When K3NaNp2Te6 (space group C2/m) is calculated with r2SCAN+rVV10, the m*_DOS (electrons) is 15 m_0, the N_C (300 K) is 1.5e+21 cm^-3, the E(next same-spin CB) − E(lowest CB) is 0.04 eV, the m_h* is 11 m_0, the valence-band density-of-states effective mass is 7.7 m_0 and the effective density of states for holes at room temperature is 5.3e+20 cm^-3. We ran r2SCAN on Rb2LaHgF8 (space group P-1) and found that its m*_DOS (electrons) is 12 m_0, its N_C (300 K) is 1e+21 cm^-3, its E(next same-spin CB) − E(lowest CB) is 3.86 eV, its exchange splitting between the conduction band minima of the two spin channels is 3.68 eV, its m_h* is 38 m_0 and its valence-band density-of-states effective mass is 11 m_0. We ran r2SCAN+U+rVV10 on CrCl3·6H2O (space group C2/c, monoclinic) and found that its m*_DOS (electrons) is 7.4 m_0, its N_C (300 K) is 5e+20 cm^-3, its E(next same-spin CB) − E(lowest CB) is 0.00 eV, its exchange splitting between the conduction band minima of the two spin channels is 0.85 eV, its m_h* is 11 m_0 and its valence-band density-of-states effective mass is 10 m_0. We ran r2SCAN on PbPu(BO3)2 (space group R-3) and found that its m*_DOS (electrons) is 12 m_0, its N_C (300 K) is 1.1e+21 cm^-3, its E(next same-spin CB) − E(lowest CB) is 0.47 eV, its exchange splitting between the conduction band minima of the two spin channels is 1.02 eV, its m_h* is 7.0 m_0 and its valence-band density-of-states effective mass is 8.0 m_0.